Simulation summary

When monoclinic BaVO₂(AsO₄) (P2₁/c, no. 14) is calculated with r2SCAN, the energy above hull (E_hull) is 0.0 meV/atom, the cohesive energy per atom is 5.35 eV/atom and the ρ is 4.56 g/cm3.
When monoclinic Ba₂LaTaO₆ (P2₁/c, no. 14) is calculated with r2SCAN, the energy above hull (E_hull) is 0.0 meV/atom, the cohesive energy per atom is 6.68 eV/atom, the ρ is 7.08 g/cm3 and the formation energy with SOC is -3.375 eV/atom.
When Li2PtF6 (P42/mnm) is calculated with r2SCAN, the energy above hull (E_hull) is 0.0 meV/atom, the cohesive energy per atom is 3.92 eV/atom, the ρ is 5.50 g/cm3 and the formation energy with SOC is -2.366 eV/atom. Experiment gives Li2PtF6 (Na2SnF6 type, P21/c) a density of 5.41 g/cm³ (X-ray).
We ran r2SCAN+U on MgFeSi2O6 (C2/c) and found that its energy above hull (E_hull) is 32 meV/atom and its ρ is 3.47 g/cm3.
We ran r2SCAN on monoclinic CdGeAsP (Cc, no. 9) and found that its energy above hull (E_hull) is 3 meV/atom, its cohesive energy per atom is 2.96 eV/atom and its ρ is 5.07 g/cm3.
When Ge3Te2Se (P-3m1) is calculated with r2SCAN+rVV10, the energy above hull (E_hull) is 64 meV/atom, the cohesive energy per atom is 3.38 eV/atom, the ρ is 6.21 g/cm3 and the formation energy with SOC is -0.056 eV/atom.
We ran r2SCAN+rVV10 on tetragonal NdTeCl (P4/nmm, no. 129) (remark: 4f levels left out) and found that its energy above hull (E_hull) is 0.0 meV/atom, its ρ is 6.29 g/cm3 and its formation energy with SOC is -2.209 eV/atom.
We ran r2SCAN on orthorhombic InTaO₄ (Pnc2, no. 30) and found that its energy above hull (E_hull) is 30 meV/atom, its cohesive energy per atom is 6.22 eV/atom, its ρ is 8.23 g/cm3 and its formation energy with SOC is -2.598 eV/atom.